First-principles data

We ran rMS-RPBEl on the (010) face of MnP-type WP (6.5 Å film) (remark: doubtful: it includes the strain energy of another functional's geometry) and found that its surface energy is 2.1 J/m².
When Gd substituting for Hf in HfO2 (P42/nmc) (1 in 8) is calculated with DFT-PBEsol, the lattice constant a is 3.608 Å, the lattice constant c is 5.162 Å, the mean distance from the doped site to its 4 nearest neighbours is 2.290 Å and the change in volume per atom is 2.242 %.
We ran r2SCAN+SOC on the (11-20) surface of BaCu2Al (R-3m) (12.8 Å film) (remark: doubtful: it includes the strain energy of another functional's geometry) and found that its surface energy is 0.9 J/m².
We ran BEEF-vdW on the point defect Ru_Ta in tetragonal Na3 S4 Ta1 (#121) (1 in 5) and found that its net spin moment of the cell is 1 μB and its largest spin moment on one atom is 0.517 μB.
When the point defect Hf_Ti in tetragonal Mg1 Nb1 Ti2 (#123) (1 in 16) is calculated with OFR2 (remark: doubtful: it includes the strain energy of another functional's geometry), the substitution energy is 0.1 eV.
When the (100) face of tetragonal Al5 Nb1 Ti2 (#139) (7.8 Å film) is calculated with DFT-PBEsol, the surface energy is 1.8 J/m².
We ran DFT-PBEsol on the neutral point defect Va_Pb in orthorhombic Pb1 Se3 (#62) (32-atom cell) and found that its computed widest gap near the Fermi level is 0.344 eV and its computed gap between filled and empty levels is 0.000 eV.
When Mg4Hf3ZrRh4Ga4 (P-43m) is calculated with DFT-PBEsol, the computed band gap is 0.0 eV.
When the (100) face of orthorhombic La7 Sr1 (#71) (9.2 Å film) is calculated with r2SCAN+SOC (remark: doubtful: it includes the strain energy of another functional's geometry), the surface energy is 0.8 J/m².
When the neutral point defect Va_Br in trigonal Br6 Mn1 Rb1 V1 (#149) (27-atom cell, from the pure elements) is calculated with DFT (LDA) (remark: doubtful: it includes the strain energy of another functional's geometry), the defect formation energy is 2.5 eV.
When the point defect Ge_P (site 1 of 2) in orthorhombic Al2 In2 N1 P3 (#25) (1 in 12) is calculated with SevenNet-0 (machine-learned potential), the substitution energy is 0.9 eV.
We ran DFT (LDA) on the (010) face of orthorhombic Ba1 Ga2 In1 Zn1 (#44) (11.3 Å film) (remark: doubtful) and found that its density of states within about 0.2 eV of the Fermi level is 0.481 states/eV per atom.
When the (110) face of cubic Ag1 Bi1 Sr2 (#225) (14.0 Å film) is calculated with DFT-PBEsol (remark: doubtful), the work function is 3.0 eV.
We ran SevenNet-0 (machine-learned potential) on the point defect Mn_Mo in cubic Mo1 Nb3 (#225) (1 in 8) and found that its substitution energy is 0.7 eV.
When tetragonal Ba1 Cu2 Ga1 S4 (#121) is calculated with PET-OMAD-S (machine-learned potential), the lowest optical phonon at the zone centre (negative if imaginary) is 58.18 cm⁻¹.
When the (110) face of cubic Pu1 Ru1 (#221) (7.0 Å film) is calculated with DFT-PBEsol (remark: doubtful), the net moment is 2.2 μB per atom.